Q: What does LAK on r2SCAN geometries give for an In atom (neighbours O at 2.12, 2.17, 2.21, 2.32 and 2.35 Å; H at 1.87 Å; nearest metal Zn at 3.04 Å; 1.87 Å from the defect) at an O vacancy holding one H (charge 0; as H on metal; the missing O was bonded to 1 In, 1 Ga and 1 Zn; nearest metals In at 1.9 Å, Zn at 2.0 Å, Ga at 2.3 Å, In at 2.8 Å and In at 3.5 Å) in InGaZnO$_4$ in the amorphous state (remark: not checked against measurements; a learned potential made the glass; it may ionize in a larger cell; the isotropic part lacks core polarization; this form is never the stable one in HSE06)?
A: The isotropic ¹¹⁵In hyperfine coupling is 623 MHz, the principal ¹¹⁵In hyperfine value (smallest in size) is 597 MHz, the principal ¹¹⁵In hyperfine value (middle in size) is 598 MHz and the principal ¹¹⁵In hyperfine value (largest in size) is 673 MHz.

Q: What does HSE06-D3(BJ)//r2SCAN+rVV10 give for HfI4 adsorbed on a full inhibitor layer of butylphosphonic acid (bound by BuPO3H2 + OH* → PC4H10O3* + H2O; 3.4 per nm²) on amorphous SiO$_2$ surface bearing 4.1 OH groups per nm² (1.45 nm² cell) (remark: not checked against measurements; one patch of a glass that a learned potential made; the slab has a lower form)?
A: The molecular adsorption energy (negative if bound) is -2.02 eV.